{"compound": "Zr2Ta2MoC5", "space_group": "Imm2", "method": "hybrid DFT (HSE06)", "electronic density of states near the Fermi level (within about 0.2 eV) [states/eV per atom]": 0.250}
{"compound": "ZrPdSi (10-10) surface", "space_group": "P-62m", "system": "5.7 Å film", "method": "r2SCAN+SOC", "electronic density of states near the Fermi level (within about 0.2 eV) [states/eV per atom]": 0.866}
{"compound": "MnFe3 (100) surface", "space_group": "I4/mmm", "system": "3.4 Å film", "method": "DFT (LDA)", "electronic density of states near the Fermi level (within about 0.2 eV) [states/eV per atom]": 1.049, "electron spin polarization in an energy window around EF [%]": -48.63, "highest spin moment of any atom [Bohr magnetons]": 4.022}
{"compound": "YAgAl (11-20) surface", "space_group": "P-6m2", "system": "6.9 Å film", "method": "HSE12s", "remark": "doubtful: the cells may differ in a second way, such as a distortion that only some of them made, so their differences needn't come from the stated change", "electronic density of states near the Fermi level (within about 0.2 eV) [states/eV per atom]": 0.611}
{"compound": "FeCo5 (110) surface", "space_group": "P4/mmm", "system": "5.2 Å film", "method": "DFT-PBEsol", "electronic density of states near the Fermi level (within about 0.2 eV) [states/eV per atom]": 1.324, "electron spin polarization in an energy window around EF [%]": -75.20, "highest spin moment of any atom [Bohr magnetons]": 2.880}
{"compound": "PdTe (11-20) surface", "space_group": "R3m", "system": "22.1 Å film", "method": "DFT (r2SCAN)", "electronic density of states near the Fermi level (within about 0.2 eV) [states/eV per atom]": 0.382}
{"compound": "Pd3Ni7 (110) surface", "space_group": "C2/m", "system": "10.4 Å film", "method": "HSE03", "electronic density of states near the Fermi level (within about 0.2 eV) [states/eV per atom]": 0.322, "electron spin polarization in an energy window around EF [%]": -28.92, "highest spin moment of any atom [Bohr magnetons]": 1.236}
{"compound": "SnAs", "system": "(110) film, about 12 Å thick, with Ge for the outermost Sn", "method": "WC", "remark": "doubtful", "electronic density of states near the Fermi level (within about 0.2 eV) [states/eV per atom]": 0.376}
{"compound": "SrCuSb", "space_group": "P6_3/mmc", "method": "optPBE-vdW", "electronic density of states near the Fermi level (within about 0.2 eV) [states/eV per atom]": 0.155}
{"compound": "ScPdCuSn (110) surface", "space_group": "F-43m", "system": "6.8 Å film", "method": "hybrid DFT (HSE06)", "electronic density of states near the Fermi level (within about 0.2 eV) [states/eV per atom]": 0.536}
{"compound": "ZrIrAs (10-10) surface", "space_group": "P-62m", "system": "22.7 Å film", "method": "DFT (r2SCAN)", "electronic density of states near the Fermi level (within about 0.2 eV) [states/eV per atom]": 0.481}
{"compound": "AgCu", "space_group": "Cmmm", "method": "DFT-PBEsol", "electronic density of states near the Fermi level (within about 0.2 eV) [states/eV per atom]": 0.287}
{"compound": "Y5RhAu4", "space_group": "P4/mmm", "system": "(110) surface, 10.0 Å film", "method": "vdW-DF", "remark": "doubtful", "electronic density of states near the Fermi level (within about 0.2 eV) [states/eV per atom]": 0.741}
{"compound": "TiMo8", "space_group": "I4/mmm", "method": "HISS", "electronic density of states near the Fermi level (within about 0.2 eV) [states/eV per atom]": 0.348}
{"compound": "fcc Ir (311) surface", "space_group": "Fm-3m", "system": "3.5 Å film", "method": "v2-sregTM", "electronic density of states near the Fermi level (within about 0.2 eV) [states/eV per atom]": 1.581}
{"compound": "Zr4N5", "system": "(100) film, about 11 Å thick, with P for the outermost N", "method": "hybrid DFT (HSE06)", "electronic density of states near the Fermi level (within about 0.2 eV) [states/eV per atom]": 0.128}
{"compound": "Nb3WMo6", "space_group": "P21/m", "system": "(100) surface, 15.0 Å film", "method": "optB88-vdW", "electronic density of states near the Fermi level (within about 0.2 eV) [states/eV per atom]": 0.739}
{"compound": "Sc3AuAl2", "system": "(110) thin film, about 10 Å thick, with Zn for the outermost Al", "method": "DFT-PBEsol", "electronic density of states near the Fermi level (within about 0.2 eV) [states/eV per atom]": 0.917}
{"compound": "CaZnGe", "space_group": "P-62m", "system": "(10-10) surface, 17.9 Å film", "method": "BEEF-vdW", "electronic density of states near the Fermi level (within about 0.2 eV) [states/eV per atom]": 0.208}
{"compound": "Zr4GaPN2 (11-20) surface", "space_group": "P-6m2", "system": "8.3 Å film", "method": "DFT-PBEsol", "electronic density of states near the Fermi level (within about 0.2 eV) [states/eV per atom]": 0.460}
{"compound": "Ti2Au2C", "space_group": "R-3m", "method": "hybrid DFT (HSE06)", "electronic density of states near the Fermi level (within about 0.2 eV) [states/eV per atom]": 0.304}
{"compound": "RuRhAlSi (110) surface", "space_group": "F-43m", "system": "6.2 Å film", "method": "vdW-DF3-opt1", "electronic density of states near the Fermi level (within about 0.2 eV) [states/eV per atom]": 0.548}
{"compound": "RuCuAl4 (101) surface", "space_group": "P4/mmm", "system": "6.7 Å film", "method": "DFT-PBEsol", "remark": "doubtful: the k-mesh, or the interpolation on it, may be too coarse", "electronic density of states near the Fermi level (within about 0.2 eV) [states/eV per atom]": 0.507}
{"compound": "Sc6ZnBi2", "space_group": "P-62m", "method": "DFT (LDA)", "electronic density of states near the Fermi level (within about 0.2 eV) [states/eV per atom]": 1.616}
{"compound": "Rh2CoAl3", "space_group": "P4/mmm", "method": "HISS", "electronic density of states near the Fermi level (within about 0.2 eV) [states/eV per atom]": 0.176, "electron spin polarization in an energy window around EF [%]": 36.57, "highest spin moment of any atom [Bohr magnetons]": 1.383}
{"compound": "Y2Sc2CSb2 (100) surface", "space_group": "I4/mmm", "system": "8.9 Å film", "method": "hybrid DFT (HSE06)", "electronic density of states near the Fermi level (within about 0.2 eV) [states/eV per atom]": 0.476}
{"compound": "NaCd4As3 (11-20) surface", "space_group": "R-3m", "system": "8.9 Å film", "method": "DFT (LDA)", "electronic density of states near the Fermi level (within about 0.2 eV) [states/eV per atom]": 0.046}
{"compound": "CaBe2Ge2-type SrPd2Sb2 (100) surface", "system": "11.6 Å film", "method": "DFT-PBEsol", "electronic density of states near the Fermi level (within about 0.2 eV) [states/eV per atom]": 0.490}
{"compound": "Ti8Ir2Ga", "space_group": "C2/m", "system": "(110) surface, 8.2 Å film", "method": "DFT (LDA)", "electronic density of states near the Fermi level (within about 0.2 eV) [states/eV per atom]": 1.200}
{"compound": "ScZrAl (110) surface", "space_group": "I4mm", "system": "11.1 Å film", "method": "DFT (r2SCAN)", "electronic density of states near the Fermi level (within about 0.2 eV) [states/eV per atom]": 0.959}
{"compound": "NiAl2 (100) surface", "space_group": "I4/mmm", "system": "4.0 Å film", "method": "mBEEF", "electronic density of states near the Fermi level (within about 0.2 eV) [states/eV per atom]": 0.594}
{"compound": "Ag7In3", "space_group": "C2/m", "system": "(100) surface, 21.9 Å film", "method": "DFT (r2SCAN)", "electronic density of states near the Fermi level (within about 0.2 eV) [states/eV per atom]": 0.296}